First-principles data

Compound, Symmetry, System, Functional, Remark, Result
HfZrO4, Pc, "Sc on Hf's site next to Ti on Hf's site, polar orthorhombic phase, Hf and Zr in alternate (001) planes, charge 0, spin 1/2, about C1 symmetry, nucleus: Sc with 7 O at 2.10 to 2.32 Å, part of the defect, 2.16 Å from the atom with the most spin", r2SCAN on HSE06 geometries, "a lower, rearranged state exists", ∫(ρ↑ − ρ↓) dV over the atom's Voronoi cell -0.011 electrons
diamond cubic elemental silicon, -, "Se–Ni complex (Se_Si–Niᵢ), charge +1, spin 1/2, about Cs symmetry, nucleus: Si with 3 Si at 2.33 to 2.35 Å and 1 Se at 2.46 Å, 4.14 Å from the atom with the most spin", DFT-HSE06, probably depends on the cell's size, ∫(ρ↑ − ρ↓) dV over the atom's Voronoi cell 0.098 electrons; N_s↑ − N_s↓ in the atom's PAW sphere 0.003 electrons; p-projected spin magnetization within the atom's PAW sphere 0.034 electrons
4H-carborundum, -, "Be atom occupying a C lattice site, 4H polytype, charge +3, spin 1/2, on the quasi-cubic site of C, about C1 symmetry, nucleus: Si with 3 C at 1.85 to 1.88 Å, with the most spin", DFT-HSE06, -, ∫(ρ↑ − ρ↓) dV over the atom's Voronoi cell 0.239 electrons; N_s↑ − N_s↓ in the atom's PAW sphere 0.017 electrons; p-projected spin magnetization within the atom's PAW sphere 0.081 electrons; d-orbital spin population in the atom's PAW sphere 0.005 electrons
cubic yttrium(III) oxide, -, "F–Ge complex (F_O–Ge_Y), charge -1, spin 1/2, on the Y site with 6 O at a mean 2.28 Å, about C1 symmetry, nucleus: F with 3 Y at 2.20 to 2.38 Å, part of the defect, 2.93 Å from the atom with the most spin", r2SCAN on HSE06 geometries, -, ∫(ρ↑ − ρ↓) dV over the atom's Voronoi cell 0.002 electrons
ferroelectric orthorhombic hafnium dioxide, -, "Sc atom occupying a Hf lattice site, charge +1, spin 1, about C1 symmetry, nucleus: Hf with 7 O at 2.02 to 2.25 Å, 2.25 Å from the atom with the most spin", DFT-HSE06, "a lower, rearranged state exists; the electron may be partly the host's own", ∫(ρ↑ − ρ↓) dV over the atom's Voronoi cell -0.012 electrons; p-projected spin magnetization within the atom's PAW sphere -0.001 electrons; d-orbital spin population in the atom's PAW sphere -0.012 electrons
beta-trisilicon tetranitride, No. 176, "Tc atom occupying a Si lattice site, charge +2, spin 1/2, about Cs symmetry, nucleus: Si with 4 N at 1.70 to 1.81 Å, 3.09 Å from the atom with the most spin, mean of 2 alike", DFT-HSE06, -, ∫(ρ↑ − ρ↓) dV over the atom's Voronoi cell 0.008 electrons; N_s↑ − N_s↓ in the atom's PAW sphere 0.002 electrons; p-projected spin magnetization within the atom's PAW sphere 0.004 electrons; d-orbital spin population in the atom's PAW sphere 0.001 electrons
hafnium orthosilicate, No. 141, "P–P complex (P_Si–P_Si), charge -1, spin 1/2, about C1 symmetry, nucleus: Hf with 8 O at 2.11 to 2.34 Å, 3.78 Å from the atom with the most spin", DD-PBE0 on HSE06 geometries, this charge is never the stable one, ∫(ρ↑ − ρ↓) dV over the atom's Voronoi cell 0.017 electrons
diamond (carbon), -, "substitutional Na dopant, charge -1, spin 1, about C2v symmetry, nucleus: C with 4 C at 1.54 to 1.56 Å, 2.56 Å from the atom with the most spin, mean of 2 alike", r2SCAN on HSE06 geometries, -, ∫(ρ↑ − ρ↓) dV over the atom's Voronoi cell 0.017 electrons